DFT results

According to GGA-PBEsol, Pt substituting for Si in β-Y2Si2O7 [C2/m] (1 in 6) has a substitution energy of 10.24 eV.
At the SOGGA level, Cu₂RhIr₃Sc₆ [Cm, no. 8] shows a DOS near E_F (about ±0.4 eV) of 0.552 states/eV per atom.
At the r²SCAN level, the (110) surface of MnFe3Co [Imm2] (6.0 Å film) (remark: doubtful) shows a work function φ of 5.02 eV.
At the GGA-PBEsol level, CdAl₅Mn [Ama2, no. 40] shows a DOS near E_F (about ±0.4 eV) of 0.509 states/eV per atom and a mixing enthalpy with respect to Cmcm MnAl₆ and Cmcm MnCd₆ of 73.14 meV atom⁻¹.
According to PET-OMat-S (machine-learned potential), the (110) surface of BeCdSe2 [I-42d] (8.0 Å film) has a specific surface energy of 0.33 J m-2.
At the GGA-PBEsol level, CrCoP₂ [Pmc2₁, no. 26] shows a lattice constant a of 3.096 Å, a b lattice parameter of 5.747 Å and a lattice parameter c of 5.163 Å.
According to BEEF-vdW, the (112̄0) facet of CuSr [R3̄m, no. 166] (t_film = 8.5 Å) (remark: doubtful) has a DOS near E_F (about ±0.2 eV) of 0.520 states/eV per atom.
According to HSE, the (0001) surface of Mg3BN3 [P63/m] (11.2 Å film) has a theoretical bandgap of 3.07 eV.
At the SCAN0 level, ordered Ge₂.₅Si₄.₅C [Pm, no. 6] shows a theoretical largest energy gap near the Fermi level of 0.249 eV and a theoretical energy of the lowest unoccupied state relative to the highest occupied state of 0.249 eV.
At the r²SCAN level, Pb₂CGe [R3m, no. 160] shows a lattice constant a of 4.092 Å, a lattice parameter c of 20.85 Å, a density of 8.221 g cm⁻³, a ⟨d_NN⟩ of 2.426 Å and a smallest interatomic separation of 2.295 Å.
At the r²SCAN level, Li replacing Mg (Li_{Mg}) in Cu₃Mg₂Ge [P6₃/mmc, no. 194] (1-in-12 replacement) shows a lattice constant a of 5.012 Å, a lattice parameter c of 7.955 Å, a mean dopant–neighbour distance over the 16 closest atoms of 2.926 Å and a ΔV/V (per-atom volumes) of -0.448 %.
According to HSE, TiZrSr₂O₆ [C2/m, no. 12] has a theoretical largest energy gap near the Fermi level of 4.165 eV and a theoretical energy of the lowest unoccupied state relative to the highest occupied state of 4.165 eV.
At the HSE level, K4Ca4AsP3 [I4mm] shows a density of 2.095 g cm⁻³, a ⟨d_NN⟩ of 3.010 Å, a lattice constant a of 7.135 Å, a lattice parameter c of 15.09 Å, an As–neighbour distance averaged over the 5 closest atoms of 3.011 Å and a P–neighbour distance averaged over the 5 closest atoms of 2.957 Å.
According to HSE06+D3(BJ), a neutral Te vacancy defect (Vac_{Te}) (site 2 of 2) in Pt₅S₅Se₃Te₂ [P3m1, no. 156] (45-atom host supercell) has a DOS near E_F (about ±0.4 eV) of 0.190 states/eV per atom.
According to PET-OMat-S (machine-learned potential), Fe substituting for Ru in Mo2RuAl5 [P4/mmm] (1 in 4) has a substitution energy of -0.19 eV.
According to HSE, a neutral Sr-on-Pt antisite defect (Sr_{Pt}) (4-fold site) in AuPt₃Sr₂As₄ [P4̄m2, no. 115] (40-atom host supercell) has a DOS near E_F (about ±0.4 eV) of 0.265 states/eV per atom.
According to r²SCAN, Cr substituting for Fe (site 4 of 4) in Fe4PtPd2Ni3 [P4mm] (12.5% Cr) has a DOS near E_F (about ±0.4 eV) of 0.837 states/eV per atom, a DOS spin polarization near E_F of -36.90 %, a cell spin magnetic moment of 30.3 μB and a maximum local spin moment of 3.239 μB.
At the rev-vdW-DF2 level, VSeSN₃Cl₂ [P1̄, no. 2] shows a heat of formation of -0.30 eV atom⁻¹.
At the HSE level, the (11-20) surface of Cr3N [P6322] (9.2 Å film) (remark: doubtful: it includes the strain energy of another functional's geometry) shows a specific surface energy of 2.73 J m-2.
At the SOGGA level, Ag₂Pt₄Se₃S₃ [P3m1, no. 156] shows a V/N of 18.6 A^3/atom.
According to HSE, the (001) facet of IrPTe [Pbca, no. 61] (t_film = 6.1 Å) has a specific surface energy of 0.74 J m-2.
At the GGA-PBEsol level, Sr substituting for Ba (9-fold site) in Ba3Al2Sn3 [P21/m] (1 in 12) shows a lattice constant a of 4.810 Å, a b lattice parameter of 16.18 Å, a lattice parameter c of 6.825 Å, a mean dopant–neighbour distance over the 9 closest atoms of 3.501 Å and a ΔV/V (per-atom volumes) of -0.663 %.
According to BLYP, a neutral Al vacancy defect (Vac_{Al}) (site 1 of 6) in Al₆RhIr₃ [P3m1, no. 156] (vs. pure elements, 30 atoms/cell) (remark: doubtful: it includes the strain energy of another functional's geometry) has a formation energy E_f of 2.50 eV.
According to GGA-PBEsol, Sr₃SeTeS [C2/m, no. 12] (remark: doubtful: it relaxed to a cell whose proportions differ from the given one's by over 8%) has a V/N of 30.8 A^3/atom.
At the r²SCAN level, a neutral Sb-on-Sc antisite defect (Sb_{Sc}) in Ag₂ScSb [P4/mmm, no. 123] (32-atom host supercell) shows a DOS near E_F (about ±0.4 eV) of 0.299 states/eV per atom.
At the HSE06+D3 level, a 2D form of Y₂CI₂ [R3̄m, no. 166] (1-layer) shows a ⟨d_NN⟩ of 2.781 Å, a height difference Δz between the highest and lowest atoms of 6.913 Å and a lattice constant a of 3.843 Å.
According to HSE, the (100) facet of NiPt₂Fe [I4̄m2, no. 119] (t_film = 5.6 Å) has a work function φ of 4.73 eV.
At the rVV10 level, O replacing Se (O_{Se}) (site 4 of 5) in Pt₅SSe₅Te₄ [P3m1, no. 156] (1-in-15 replacement) shows a DOS near E_F (about ±0.4 eV) of 0.356 states/eV per atom.
At the PET-OMat-S (machine-learned potential) level, the (112̄0) facet of Al₆Cu₂AgNi [P3m1, no. 156] (t_film = 6.2 Å) shows a specific surface energy of 1.08 J m-2.
According to HISS, Ni₂Ti₂GeSi [Pmc2₁, no. 26] has a theoretical bandgap of 0.00 eV.
According to HSE12, a neutral Cu vacancy defect (Vac_{Cu}) (site 3 of 4) in Cu₈Au₃ [C2/m, no. 12] (33-atom host supercell) has a DOS near E_F (about ±0.4 eV) of 0.227 states/eV per atom.
At the r²SCAN level, PdTe5 [P2/m] shows a DOS near E_F (about ±0.4 eV) of 0.400 states/eV per atom.